Formula; Space group; Case; Method; Electronic density of states near the Fermi level (within about 0.2 eV) [states/eV per atom]
(110)-oriented Fe₅WSi₄ surface; P4/mmm; 5.8 Å thick film; HSE06; 0.328